Calculated properties

ZnPd3Sc4 in P4/mmm by DFT-LDA (remark: doubtful) → density of states N(E) averaged over approximately EF ± 0.2 eV 0.703 states/eV per atom
AlTi2C MAX phase, -3% [1-100] uniaxial strain by r²SCAN → density of states N(E) averaged over approximately EF ± 0.2 eV 0.339 states/eV per atom, energy relative to the unstrained structure 12.48 meV per atom, stress along the uniaxial loading direction (positive for tension) -9.690 GPa
ZrSiC2 in Pmc21 by DFT-LDA → density of states N(E) averaged over approximately EF ± 0.2 eV 0.058 states/eV per atom
Hg4SSe2Te in P2/m, on the lattice of Pb4SSe2Te by GGA-PBEsol → density of states N(E) averaged over approximately EF ± 0.2 eV 0.689 states/eV per atom
Co3Pt2Cu in C2/m by SCAN+rVV10 → density of states N(E) averaged over approximately EF ± 0.2 eV 0.626 states/eV per atom, spin polarization near the Fermi level -52.34 %, max. atomic spin moment ms 2.052 μ_B
GaV2C in P63/mmc, biaxially strained by -2.4% in the (10-10) plane by HSE → density of states N(E) averaged over approximately EF ± 0.2 eV 0.417 states/eV per atom, energy relative to the unstrained structure 18.74 meV per atom, mean in-plane stress (negative in compression) -11.23 GPa
MoNb2Se3Te3 in P3m1 by rev-vdW-DF2 → density of states N(E) averaged over approximately EF ± 0.2 eV 0.616 states/eV per atom
InNb6Ti in Amm2, at 6 gigapascals by GGA-PBEsol → density of states N(E) averaged over approximately EF ± 0.2 eV 0.890 states/eV per atom